First-principles data

According to r2SCAN, HfTi3 (P63/mmc) has a volume of 18.6 Å³ per atom. At the r2SCAN level, In3PAsSb (Imm2) shows a volume of 29.6 Å³ per atom.